Q: What does r²SCAN give for In2GaAlS6 (C2/c, No. 15)?
A: The band center of the strongest IR absorption is 179 cm^-1, the band strength A of the most intense IR absorption is 704 km/mol, the total integrated IR intensity is 4125 km/mol and the highest infrared-active longitudinal optical mode frequency is 500 cm^-1.

Task: estimate the r2SCAN+rVV10 and r2SCAN result for In(TeO3)Cl (P21/c, No. 14).
Answer: band center of the strongest IR absorption 658 cm^-1, band strength A of the most intense IR absorption 676 km/mol, total integrated IR intensity 3906 km/mol and highest infrared-active longitudinal optical mode frequency 803 cm^-1

Q: What does r2SCAN+U and PBEsol+U give for BiNiRhO6 (P42nm, No. 102)?
A: The band center of the strongest IR absorption is 512 cm^-1, the band strength A of the most intense IR absorption is 2905 km/mol, the total integrated IR intensity is 11582 km/mol and the highest infrared-active longitudinal optical mode frequency is 694 cm^-1.

Task: estimate the r²SCAN result for Nd2Ta2O7Cl2 (C2/m, No. 12).
Answer: band center of the strongest IR absorption 219 cm^-1, band strength A of the most intense IR absorption 3128 km/mol, total integrated IR intensity 16123 km/mol and highest infrared-active longitudinal optical mode frequency 907 cm^-1